According to r²SCAN-D4//ωB97X-D3(BJ), the oxidative addition reaction Pt(PF3)3 + HCl → PtHCl(PF3)3 in the gas phase (remark: the same calculation in ωB97M-V missed its lab check on transition metals' reaction enthalpies; the path may end in a higher isomer of the product) has an enthalpy of reaction at 298 K of -33.0 kJ/mol.

At the scalar-relativistic Hartree-Fock level, an isolated neutral Zn–Hf atom pair (lowest-energy state found, separate α and β spatial orbitals) (remark: unlike r2SCAN's) shows a difference between the numbers of majority- and minority-spin electrons at 0.35 Å of 4 and a difference between the numbers of majority- and minority-spin electrons at 2.2 Å of 4.

According to r²SCAN, the H–H complex (H_i–H_i) in gallium(III) nitride (charge 0, C3v symmetry, local vibrational mode: the 2nd highest of 3, mainly a rattling of the whole H2 molecule, 2-fold degenerate) has a harmonic isotopic wavenumber shift for H → D substitution at both H sites of the defect of -317.2 cm^-1 and a ratio of harmonic wavenumbers before and after replacing both H atoms in the defect with deuterium of 1.370.

At the r²SCAN + Boltzmann transport with a constant mean free path level, monoclinic rhodium telluride Rh3Te4 (#12) (structure optimized with r2SCAN, axes chosen so that a > c > b) (remark: this method missed its lab check; a component's sign depends on the scattering that is assumed) shows a 295 K ordinary Hall coeff. (low field, avg. over directions, − for electrons, + for holes) of 3.87 ×10⁻¹⁰ m³/C.

According to rev-vdW-DF2//r²SCAN+rVV10, the reaction Zn* + 2 CH3SH(g) → Zn vacancy holding 2 H + Zn(SCH3)2(g) at a top Zn atom (originally bonded to 3 O) on adsorbate-free wurtzite ZnO(10-10) (surface unit cell of 1.34 nm²) (remark: r2SCAN+rVV10 missed its lab check on which materials etch) has an overall ΔE per removed atom of -0.41 eV.

According to LDA on r²SCAN+rVV10 geometries, Ta on the Hf sublattice at the 180° domain boundary on (100) in polar orthorhombic Hf0.5Zr0.5O2 (Pca2_1, No. 29) (with the tetragonal pattern reversed and the polar layers in register, cations ordered in planes that alternate along c, charge +1, defect at (0, 0, 0) of the non-polar parent's cell, one defect per 51 Å² of wall, wall moving with oxygen crossing the cation plane) (remark: not checked against measurements) has a DW migration barrier, defect-free, same wall area of 0.138 eV.

At the HSE level, an O vacancy holding one H in amorphous InGaZnO4 of low density (5.24 g/cm³) (mean over 3 sites with 2 In + 2 Zn around the site) (remark: a learned potential made the glass; not checked against measurements) shows a smallest single-jump barrier for metal-bonded H to form a hydroxyl group, charge state +1 of 1.50 eV and a minimum single-hop migration barrier of H among metal sites, q = +1 of 1.48 eV.

At the LAK on r²SCAN geometries level, a Zn atom (bonded to 4 O; to 5 O without the defect; 3.89 Å from the defect) at an O vacancy holding one H (charge +1; as H on metal; the missing O was bonded to 3 In; nearest metals In at 1.8 Å, In at 2.1 Å, In at 3.5 Å, In at 3.6 Å and In at 3.6 Å) in amorphous ternary oxide containing indium and zinc in a mole ratio of 2 to 1 (remark: such values missed their lab check; a learned potential made the glass; includes a lasting rearrangement of the glass) shows a ⁶⁷Zn quadrupole coupling C_Q (eQV_zz/h) of 13.4 MHz.

At the r²SCAN level, diffusion of the B interstitial or interstitialcy along the Σ19 (331)[1-10] symmetric tilt grain boundary in diamond-cubic Si (defect charge state 0) (remark: not checked against measurements) shows a migration energy along [1-10] of 1.04 eV, a migration energy along [11-6] of 1.33 eV, a minimum migration barrier over directions, relative to the bulk value of 0.77 eV and a migration barrier in the easiest direction minus the bulk's, plus the segregation energy of -0.25 eV.

According to optB88-vdW//rev-vdW-DF2, surface-bound W((CH3)3CN) on tungsten (110) (remark: the same calculation in rev-vdW-DF2 missed its lab check; a bond is so stretched that an adsorbate may be little more than its pieces; a ligand is bound by another atom than usual) has a formation energy relative to W(s), CH4(g), NH3(g) and H2(g) of 1.90 eV.

According to rev-vdW-DF2, an ordered monolayer of the thiol C18H38S (R-SH → RS* + ½ H2, R = octadecyl) on clean (100) facet of TiN (packing density 4.48 molecules/nm², 2 per supercell) (remark: this kind of calculation missed its lab check; such tilts were far too large) has an avg. tail tilt vs. surface normal of 40 deg.

At the rev-vdW-DF2 level, N(CH3)2* decomposition to CH3N* + CH3* on an Al-terminated γ-TiAl(110) slab shows a C–N distance in the transition state, breaking bond of 2.12 Å, a magnitude of the TS imaginary frequency with the slab atoms held fixed of 543 cm^-1, a transition-state net Bader charge of the adsorbate of -1.31 e and a zero-point energy contribution to the forward activation barrier of -0.13 eV.